DFT results

formula & symmetry & case & theory & result \\
\hline
C15 TaV2 & Fd-3m, No. 227 & H_i^0, calculated in a cell of 24 atoms & DFT (PBEsol) & DOS near E_F (about ±0.4 eV) 1.196 states/eV per atom \\
HfZrTi2Ge4Si4 & C2, No. 5 & - & DFT (PBE) & DOS near E_F (about ±0.4 eV) 0.359 states/eV per atom; energy relative to the composition-weighted average of HfTiGe2Si2 and ZrTiGe2Si2 in their C2 forms -0.022 meV per atom \\
W3MoS4Te4 & Pm, No. 6 & As_S (site 2 of 4), 1 of 8 replaced & r2SCAN meta-GGA & DOS near E_F (about ±0.4 eV) 0.235 states/eV per atom \\
ordered W0.5Mo0.5N & P-3m1, No. 164 & - & DFT (PBEsol) & DOS near E_F (about ±0.4 eV) 0.445 states/eV per atom \\